According to PBEsol, TaNb2VO10 [P-4] has a volume per atom of 13.6 Å^3/atom.

According to MACE-MPA-0+D3(BJ) (machine-learned potential), Sn2GeSiO8 [R3m] (remark: without LO-TO splitting) has a maximum zone-center phonon frequency (no LO-TO splitting) of 1033 cm-1.

At the PBEsol level, ZrNiSn half-Heusler (+2% biaxial strain in the (001) plane) (remark: without LO-TO splitting) shows a maximum zone-center phonon frequency (no LO-TO splitting) of 222 cm-1.

According to r2SCAN, Al6N5P [Cm] (-2% biaxial strain in the (001) plane) (remark: doubtful) has a harmonic mean of the directional hole effective masses of 0.381 m₀.

At the BLYP level, β-Si3N4 (started as P63/m) shows a shear modulus (VRH average) of 123.2 GPa, a Hill Young's modulus EH of 311.3 GPa, an elastic constant C11 of 390.9 GPa, an elastic constant C12 of 166.7 GPa and an elastic constant C13 of 88.35 GPa. Experiment gives it a shear modulus of 123 GPa (β), a Young's modulus of 290 GPa (β (hexagonal)), a C11 of 438 GPa (β, ceramic, single-crystal constants from X-ray elastic constants via Kröner model, gas-pressure sintered, X-ray diffraction sin²ψ), a C12 of 195 GPa (β, single crystal) and a C13 of 127 GPa (β, single crystal).

According to MACE-MPA-0 (machine-learned potential), HfTa2MoC4 [R3m] (+1.5% uniaxial strain along [1-100]) has a strain energy Es of 3.593 meV/atom and a uniaxial normal stress (compression negative) of 6.788 GPa.

According to r2SCAN, NaPb [P4/mmm] has a unit-cell parameter a of 3.335 Å, a c of 4.982 Å, a volumetric mass density of 6.897 g/cm^3, a mean nearest-neighbor separation of 3.335 Å and a shortest interatomic distance involving Pb of 3.335 Å.

According to PBE+D3(BJ), MgZn4O5 [R-3m] (+3.38% shear strain between [0001] and [11-20]) has a calculated E_gap of 1.30 eV. In experiments on Zn0.8Mg0.2O (alloy, wurtzite, P63mc), the optical gap is 3.75 eV (film, 300 K, nominal composition, Mg fraction 0.1725 by EDX, Tauc plot of absorption).